pristine W(110), reaction HfCl4 → HfCl3* + Cl* at a full inhibitor layer of CF3C2H4SH (bound by CF3C2H4SH → C3H4SF3* + ½ H2; 6.1 per nm²), in-plane cell area 1.48 nm², pressure of the gas 10 Pa | transition-state theory on r2SCAN+rVV10 (remark: not checked against measurements; a higher saddle may lie on the way; a product has no bond to the surface, and might desorb; an inhibitor lifts off the surface, over an unknown barrier; from a constrained structure, not a true saddle; includes a rearrangement of the surface; the inhibitors move aside, over an unknown barrier; the top may be a constrained point on the way into the layer; with estimated vibrations) | log10 of the backward rate constant (s⁻¹) at 250 °C -6.6
TiN(111), with a full layer of O in the places of the next N, and H on one O in three, full inhibitor layer of 3-hexyne (bound by hexyne + H* → C6H11*), 1.62 nm² cell, 3.1 molecules per nm² | RPBE//r2SCAN+rVV10 (remark: r2SCAN+rVV10 missed its lab check on layers' densities and losses) | mean reaction energy, ΔE_rxn, per molecule 0.15 eV
bare cubic TaN(100), distorted, reaction pyridine → C5H4N* + H* (by C-H scission, on the surface's metal atoms), 1.54 nm² cell | rev-vdW-DF2//r2SCAN+rVV10 (remark: not checked against measurements; a structure isn't fully relaxed; its electronic state is in doubt; the ideal slab's distortion is peculiar to this cell) | E(adsorbed products) − E(separated reactants), with the surface annealed -2.33 eV
pristine Cu(110), reaction Hf(NMe2)4 → Hf(NMe2)3* + NMe2* (Hf(NMe2)4 = tetrakis(dimethylamido)hafnium) at a full inhibitor layer of aniline (bound by aniline → C6H6N* + ½ H2; 3.7 per nm²), in-plane cell area 1.08 nm², pressure of the gas 10 Pa | transition-state theory on rev-vdW-DF2//r2SCAN+rVV10 (remark: not checked against measurements; an unconfirmed saddle; the product can fall back, so it assumes a further step that takes 1 s; with estimated vibrations) | log10 of the net rate per site in s⁻¹ at 150 °C, ignoring competing reactions -29.7 | log10 of the net rate per site in s⁻¹ at 250 °C, ignoring competing reactions -27.0 | log10 of the net rate per site in s⁻¹ at 350 °C, ignoring competing reactions -25.6
OH-terminated amorphous HfO2 (6.7 OH nm⁻²), reaction [C2H5O]* + Hf(MeCp)2Me(OMe) → Me* + [C2H5O]Hf(MeCp)2(OMe) (Hf(MeCp)2Me(OMe) = methoxo(methyl)bis(methylcyclopentadienyl)hafnium) at a full inhibitor layer of ethanol (bound by EtOH + OH* → C2H5O* + H2O; 5.9 per nm²), in-plane cell area 1.19 nm², pressure of the gas 10 Pa | transition-state theory on rev-vdW-DF2//r2SCAN+rVV10 (remark: not checked against measurements; a higher saddle may lie on the way; one patch of a glass that a learned potential made; with estimated vibrations) | log10 of the net rate per site in s⁻¹ at 150 °C, ignoring competing reactions -39.0 | log10 of the net rate per site in s⁻¹ at 250 °C, ignoring competing reactions -32.4 | log10 of the net rate per site in s⁻¹ at 350 °C, ignoring competing reactions -27.8
alpha-cristobalite SiO2(101) with 4.9 surface Si-H sites/nm², bis(ethylbenzene)molybdenum adsorbed, in-plane cell area 1.63 nm², pressure of the gas 10 Pa | transition-state theory on HSE06-D3(BJ)//r2SCAN+rVV10 (remark: not checked against measurements) | lg θeq for molecular adsorption at 250 °C, with no reactions considered -7.7
pristine Ru(0001), reaction [C5H14NSi]* + HfCp2Me2 → Me* + [C5H14NSi]Hf(C5H5)2Me* (HfCp2Me2 = bis(cyclopentadienyl)dimethylhafnium) at a full inhibitor layer of (dimethylamino)trimethylsilane (bound by SiMe3(NMe2) → SiC5H14N* + ½ H2; 1.9 per nm²), in-plane cell area 1.57 nm², pressure of the gas 10 Pa | transition-state theory on optB88-vdW//r2SCAN+rVV10 (remark: not checked against measurements; from a constrained structure, not a true saddle; the product can fall back, so it assumes a further step that takes 1 s; with estimated vibrations) | log10 of the net rate per site in s⁻¹ at 150 °C, ignoring competing reactions -14.4 | log10 of the net rate per site in s⁻¹ at 250 °C, ignoring competing reactions -14.4 | log10 of the net rate per site in s⁻¹ at 350 °C, ignoring competing reactions -14.4